Crystal & Theory & Reaction enthalpy at 298 K [kJ/mol] & Gibbs energy of reaction at 100 °C and 1 bar [kJ/mol] & Gibbs energy of reaction at 200 °C and 1 bar [kJ/mol] & Gibbs energy of reaction at 300 °C and 1 bar [kJ/mol] & Gibbs energy of reaction at 400 °C and 1 bar [kJ/mol] \\
\hline
the gas-phase insertion AlH(CH3)2 + SiF2 → Al(SiHF2)(CH3)2 & ωB97M-V//ωB97X-D3(BJ) & -101.8 & -45.9 & -30.1 & -14.3 & 1.4 \\